At the GGA-PBE level, InAuLi4Ge2 [R-3m] (fixed Li4AuInSn2 cell) shows an average distance from each atom to its closest neighbor of 2.788 Å and a mean bond length between the Ge site and its 14 nearest neighbours of 3.072 Å.
At the GGA-PBE level, TiCoCuAl [Pmmm] (on the lattice of TiCoPtAl) shows an average distance from each atom to its closest neighbor of 2.623 Å and a mean bond length between the Cu site and its 12 nearest neighbours of 2.728 Å.
At the GGA-PBEsol level, Nb5TaAsP5 [Cm] (sheared by +2.25% between the [001] and [010] axes) shows an average distance from each atom to its closest neighbor of 2.505 Å, a shortest P–X distance (X in the first shell) of 2.494 Å and a maximum distance from P to its first-shell neighbors of 2.574 Å.
At the GGA-PBEsol level, SnTiBa2O6 [Pmm2] (+1% biaxial strain parallel to (010), zero out-of-plane strain) shows an average distance from each atom to its closest neighbor of 2.142 Å, a shortest Sn–X distance (X in the first shell) of 2.047 Å and a maximum distance from Sn to its first-shell neighbors of 2.086 Å.
According to GGA-PBEsol, Co2CuO4 [R3m] (+3% strain along [0001], no Poisson relaxation) has an average distance from each atom to its closest neighbor of 1.903 Å, a shortest Cu–X distance (X in the first shell) of 1.946 Å and a maximum distance from Cu to its first-shell neighbors of 2.029 Å.
At the r²SCAN level, Hf3Sr2BaO9 [P-3m1] (fixed BaSr2Ti3O9 cell) shows an average distance from each atom to its closest neighbor of 2.127 Å and a mean bond length between the Hf site and its 6 nearest neighbours of 1.971 Å.
According to GGA-PBEsol, a nanosheet of ZrHfSe3Te (isotropic in-plane strain of -0.5%) has an average distance from each atom to its closest neighbor of 2.684 Å, a vertical height h between the lowest and highest atoms of 3.433 Å, a shortest Hf–X distance (X in the first shell) of 2.629 Å and a maximum distance from Hf to its first-shell neighbors of 2.883 Å.
According to GGA-PBEsol, Al2CoRu [P4/mmm] (fixed RuRhAl2 cell) has an average distance from each atom to its closest neighbor of 2.573 Å and a mean bond length between the Co site and its 8 nearest neighbours of 2.573 Å.